α-quartz silicon dioxide (space group No. 154), substitutional P impurity at the O site, charge -1, C1 symmetry, atom: the defect's P, with 2 Si as neighbours | r2SCAN | on-site force constant along the stiffest axis (all other atoms fixed) 28.4 eV/Å² | middle eigenvalue of the on-site force-constant matrix with all other atoms held fixed 18.6 eV/Å² | on-site IFC (softest axis, other atoms fixed) 3.03 eV/Å²
bixbyite indium sesquioxide, complex formed by a native O interstitial and a substitutional Ga impurity at the In site, charge 0, C1 symmetry, atom: the defect's O, with 1 O, 1 Ga and 1 In as neighbours | r2SCAN | on-site force constant along the stiffest axis (all other atoms fixed) 28.2 eV/Å² | middle eigenvalue of the on-site force-constant matrix with all other atoms held fixed 14.4 eV/Å² | on-site IFC (softest axis, other atoms fixed) 2.84 eV/Å²
4H-silicon carbide, complex formed by the F interstitial and a substitutional B impurity at the Si site, 4H polytype, charge 0, Cs symmetry, atom: the defect's F, with 1 C and 1 B as neighbours | r2SCAN (remark: the structure may be metastable in r2SCAN) | on-site force constant along the stiffest axis (all other atoms fixed) 34.5 eV/Å² | middle eigenvalue of the on-site force-constant matrix with all other atoms held fixed 7.16 eV/Å² | on-site IFC (softest axis, other atoms fixed) 2.29 eV/Å²
alpha-aluminium oxide (space group No. 167), complex formed by a substitutional C impurity at the O site and a substitutional C impurity at the O site, charge -1, C1 symmetry, atom: one of the defect's two C, with 1 C and 3 Al as neighbours | r2SCAN | on-site force constant along the stiffest axis (all other atoms fixed) 30.0 eV/Å² | middle eigenvalue of the on-site force-constant matrix with all other atoms held fixed 21.2 eV/Å² | on-site IFC (softest axis, other atoms fixed) 13.4 eV/Å²
monoclinic hafnium dioxide, substitutional Al impurity at the Hf site, charge -1, C1 symmetry, atom: the defect's Al, with 6 O as neighbours | r2SCAN | on-site force constant along the stiffest axis (all other atoms fixed) 16.1 eV/Å² | middle eigenvalue of the on-site force-constant matrix with all other atoms held fixed 11.5 eV/Å² | on-site IFC (softest axis, other atoms fixed) 9.15 eV/Å²
β-Si3N4 (space group P63/m), C on N's site next to interstitial O, charge 0, Cs symmetry, atom: the defect's O, with 1 C, 4 Si and 6 N as neighbours | r2SCAN | on-site force constant along the stiffest axis (all other atoms fixed) 33.8 eV/Å² | middle eigenvalue of the on-site force-constant matrix with all other atoms held fixed 5.70 eV/Å² | on-site IFC (softest axis, other atoms fixed) 3.04 eV/Å²
ordered Hf$_{0.5}$Zr$_{0.5}$O$_{2}$ (space group No. 7), complex formed by the H interstitial and a substitutional C impurity at the O site, polar orthorhombic phase, Hf and Zr in alternate (001) planes, charge +3, at a 3-fold site of O, C1 symmetry, atom: the defect's C, with 1 H, 2 O, 1 Hf and 2 Zr as neighbours | r2SCAN (remark: the structure may be metastable in r2SCAN) | on-site force constant along the stiffest axis (all other atoms fixed) 46.0 eV/Å² | middle eigenvalue of the on-site force-constant matrix with all other atoms held fixed 29.4 eV/Å² | on-site IFC (softest axis, other atoms fixed) 24.3 eV/Å²
diamond-cubic germanium, complex formed by the O interstitial and the H interstitial, at the measured lattice, charge +1, C2 symmetry, atom: the defect's H, with 1 O as neighbours | r2SCAN | on-site force constant along the stiffest axis (all other atoms fixed) 42.7 eV/Å² | middle eigenvalue of the on-site force-constant matrix with all other atoms held fixed 4.34 eV/Å² | on-site IFC (softest axis, other atoms fixed) 0.30 eV/Å² | E$_{ZP}$(H) − E$_{ZP}$(D) in the harmonic approximation 84 meV
IGZO (space group No. 10), complex formed by a substitutional Si impurity at the Ga site and a substitutional N impurity at the O site, Ga and Zn ordered in rows, charge 0, C1 symmetry, atom: the defect's N, with 1 Si, 1 Ga and 2 Zn as neighbours | r2SCAN | on-site force constant along the stiffest axis (all other atoms fixed) 33.5 eV/Å² | middle eigenvalue of the on-site force-constant matrix with all other atoms held fixed 17.6 eV/Å² | on-site IFC (softest axis, other atoms fixed) 10.4 eV/Å²
rutile GeO2 (space group P42/mnm), Si on Ge's site next to a vacancy of Ge, charge -4, C1 but nearly Cs symmetry, atom: the defect's Si, with 6 O as neighbours | r2SCAN | on-site force constant along the stiffest axis (all other atoms fixed) 31.3 eV/Å² | middle eigenvalue of the on-site force-constant matrix with all other atoms held fixed 27.5 eV/Å² | on-site IFC (softest axis, other atoms fixed) 21.2 eV/Å²
Si2N2O (space group Cmc21), vacancy of N next to interstitial H, charge -2, C1 symmetry, atom: the defect's H, with 1 Si as neighbours | r2SCAN | on-site force constant along the stiffest axis (all other atoms fixed) 11.6 eV/Å² | middle eigenvalue of the on-site force-constant matrix with all other atoms held fixed 3.92 eV/Å² | on-site IFC (softest axis, other atoms fixed) 3.08 eV/Å² | E$_{ZP}$(H) − E$_{ZP}$(D) in the harmonic approximation 66 meV
diamond cubic silicon (space group No. 227), complex formed by the F interstitial and a Pt substitutional, charge -1, C1 but nearly Cs symmetry, atom: the defect's F, with 1 Si as neighbours | r2SCAN (remark: further local modes may be missing) | on-site force constant along the stiffest axis (all other atoms fixed) 25.6 eV/Å² | middle eigenvalue of the on-site force-constant matrix with all other atoms held fixed 2.75 eV/Å² | on-site IFC (softest axis, other atoms fixed) 1.16 eV/Å²
beta-Ga2O3 (space group C2/m), interstitial H next to interstitial H, charge 0, Cs symmetry, atom: one of the defect's two H, with 1 H as neighbours | r2SCAN (remark: the structure may be metastable in r2SCAN) | on-site force constant along the stiffest axis (all other atoms fixed) 36.9 eV/Å² | middle eigenvalue of the on-site force-constant matrix with all other atoms held fixed 3.02 eV/Å² | on-site IFC (softest axis, other atoms fixed) 2.54 eV/Å² | E$_{ZP}$(H) − E$_{ZP}$(D) in the harmonic approximation 74 meV
cubic diamond (carbon), complex formed by an O substitutional and a Mg substitutional, charge -1, Cs symmetry, atom: the defect's O, with 2 C and 1 Mg as neighbours | r2SCAN | on-site force constant along the stiffest axis (all other atoms fixed) 47.1 eV/Å² | middle eigenvalue of the on-site force-constant matrix with all other atoms held fixed 37.3 eV/Å² | on-site IFC (softest axis, other atoms fixed) 19.5 eV/Å²
m-zirconium oxide, complex formed by the H interstitial and a substitutional N impurity at the O site, charge +2, at a 3-fold site of O, C1 symmetry, atom: the defect's H, with 1 N as neighbours | r2SCAN | on-site force constant along the stiffest axis (all other atoms fixed) 39.9 eV/Å² | middle eigenvalue of the on-site force-constant matrix with all other atoms held fixed 7.31 eV/Å² | on-site IFC (softest axis, other atoms fixed) 2.16 eV/Å² | E$_{ZP}$(H) − E$_{ZP}$(D) in the harmonic approximation 96 meV
h-boron nitride, complex formed by the H interstitial and the H interstitial, at the measured lattice, charge 0, nearly C2h symmetry, atom: one of the defect's two H, with 1 H as neighbours | r2SCAN | on-site force constant along the stiffest axis (all other atoms fixed) 37.2 eV/Å² | middle eigenvalue of the on-site force-constant matrix with all other atoms held fixed 2.70 eV/Å² | on-site IFC (softest axis, other atoms fixed) 0.48 eV/Å² | E$_{ZP}$(H) − E$_{ZP}$(D) in the harmonic approximation 62 meV